{"formula": "adsorbed F2 on a bare monoclinic HfO2 (001) surface", "case": "coverage 0.95 per nm², reacted: split into 2 × F (on Hf), 1 F-F bond opened", "xc": "r²SCAN+rVV10", "remark": "the surface is metastable, as it has a lower form", "non-local dispersion part of the adsorption energy [eV]": -0.19}